Simulation summary

With PBEsol, we obtain for orthorhombic iron diselenide (-2% uniaxial strain along [001]) a ΔE vs. the undeformed cell of 4.506 meV atom⁻¹ and an applied uniaxial stress (σ > 0 for tension) of -4.445 GPa.
Calculations on zinc-blende boron phosphide in F-43m, #216 (-1.5% uniaxial strain along [110], other dimensions held) with PET-MAD-S 1.6 (machine-learned potential) yield a ΔE vs. the undeformed cell of 3.236 meV atom⁻¹ and an applied uniaxial stress (σ > 0 for tension) of -6.084 GPa.
With PET-OMat-S (machine-learned potential), we obtain for AlBN2 in P3m1 (-2.25% uniaxial strain along [1-100]) a ΔE vs. the undeformed cell of 4.679 meV atom⁻¹ and an applied uniaxial stress (σ > 0 for tension) of -8.132 GPa.
With PW91, we obtain for wurtzite ZnO in P63mc (-1.5% biaxial strain in the (0001) plane) a ΔE vs. the undeformed cell of 4.065 meV atom⁻¹ and a mean biaxial stress (tension positive) of -3.308 GPa.
With PBEsol, we obtain for NaPF6 in Fm-3m (+1.5% biaxial strain in the (001) plane) a ΔE vs. the undeformed cell of 0.448 meV atom⁻¹ and a mean biaxial stress (tension positive) of 0.797 GPa.
Calculations on SnSi3 in P-4m2 (-0.8% uniaxial strain along [100]) with PW91 yield a ΔE vs. the undeformed cell of 0.591 meV atom⁻¹ and an applied uniaxial stress (σ > 0 for tension) of -0.992 GPa.
Calculations on 2H-SiC in P63mc (+2.4% uniaxial strain along [0001], other dimensions held) with PET-MAD-S 1.6 (machine-learned potential) yield a ΔE vs. the undeformed cell of 9.033 meV atom⁻¹ and an applied uniaxial stress (σ > 0 for tension) of 11.49 GPa.
With PET-OMAD-S (machine-learned potential), we obtain for rutile zinc difluoride (+3% biaxial strain in the (001) plane) a ΔE vs. the undeformed cell of 7.770 meV atom⁻¹ and a mean biaxial stress (tension positive) of 3.413 GPa.
With r2SCAN, we obtain for InAlP2 in P-4m2 (-3.6% uniaxial strain along [100], other dimensions held) a ΔE vs. the undeformed cell of 14.33 meV atom⁻¹ and an applied uniaxial stress (σ > 0 for tension) of -5.620 GPa.
With vdW-DF-cx, we obtain for rock-salt magnesia (-1.5% biaxial strain in the (001) plane, other dimensions held) a ΔE vs. the undeformed cell of 4.968 meV atom⁻¹ and a mean biaxial stress (tension positive) of -6.026 GPa.
Calculations on tetragonal PbTiO3 in P4mm (+2.4% biaxial strain in the (001) plane, other dimensions held) with optB88-vdW yield a ΔE vs. the undeformed cell of 14.96 meV atom⁻¹ and a mean biaxial stress (tension positive) of 7.241 GPa.
Calculations on calcium cyanamide in R-3m, #166 (+4.5% uniaxial strain along [0001], other dimensions held) with PBEsol yield a ΔE vs. the undeformed cell of 18.51 meV atom⁻¹ and an applied uniaxial stress (σ > 0 for tension) of 9.261 GPa.
With PET-OMAD-S+D3(BJ) (machine-learned potential), we obtain for hexagonal La2O2S in P-3m1 (+3% biaxial strain in the (0001) plane) a ΔE vs. the undeformed cell of 18.93 meV atom⁻¹ and a mean biaxial stress (tension positive) of 5.308 GPa.
Calculations on face-centered tetragonal indium (+3% uniaxial strain along [100]) with PBE (remark: doubtful) yield a ΔE vs. the undeformed cell of 0.589 meV atom⁻¹.
Calculations on lithium carbodiimide in I4/mmm, #139 (+1.8% shear strain between [100] and [001]) with PBEsol yield a ΔE vs. the undeformed cell of 0.061 meV atom⁻¹ and a τ of 0.113 GPa.
With PBEsol+SOC, we obtain for elemental silver in Fm-3m, #225 (-0.75% biaxial strain in the (001) plane) (remark: doubtful: the k-mesh, or the interpolation on it, may be too coarse) a ΔE vs. the undeformed cell of 0.348 meV atom⁻¹ and a mean biaxial stress (tension positive) of -0.508 GPa.
Calculations on HfSiC2 in R3m, #160 (-1% uniaxial strain along [0001]) with optB88-vdW yield a ΔE vs. the undeformed cell of 1.332 meV atom⁻¹ and an applied uniaxial stress (σ > 0 for tension) of -3.239 GPa.
With PET-OMAD-S+D3(BJ) (machine-learned potential), we obtain for SnGeO4 in I-4m2, #119 (-1.5% biaxial strain in the (100) plane) a ΔE vs. the undeformed cell of 5.506 meV atom⁻¹ and a mean biaxial stress (tension positive) of -5.112 GPa.
With PET-MAD-S 1.6 (machine-learned potential), we obtain for MgZnO2 in P4/mmm (+4.5% shear strain between [001] and [100]) a ΔE vs. the undeformed cell of 7.092 meV atom⁻¹ and a τ of 5.280 GPa.
With PBEsol, we obtain for lithium zinc nitride in F-43m, #216 (+1.5% biaxial strain in the (111) plane) a ΔE vs. the undeformed cell of 3.056 meV atom⁻¹ and a mean biaxial stress (tension positive) of 3.562 GPa.
Calculations on MoP in P-6m2 (+4.5% biaxial strain in the (10-10) plane, other dimensions held) with PET-OMat-S (machine-learned potential) yield a ΔE vs. the undeformed cell of 90.60 meV atom⁻¹ and a mean biaxial stress (tension positive) of 19.96 GPa.
With PBE, we obtain for ZrSiC2 in P3m1, #156 (-4.5% biaxial strain in the (0001) plane) a ΔE vs. the undeformed cell of 44.45 meV atom⁻¹ and a mean biaxial stress (tension positive) of -12.65 GPa.
With SevenNet-0+D3(BJ) (machine-learned potential), we obtain for strontium nitride hydride in R-3m, #166 (+2.4% uniaxial strain along [11-20]) a ΔE vs. the undeformed cell of 2.283 meV atom⁻¹ and an applied uniaxial stress (σ > 0 for tension) of 1.582 GPa.
With r2SCAN, we obtain for YSeH in P-6m2, #187 (+2.4% uniaxial strain along [11-20]) a ΔE vs. the undeformed cell of 4.503 meV atom⁻¹ and an applied uniaxial stress (σ > 0 for tension) of 3.612 GPa.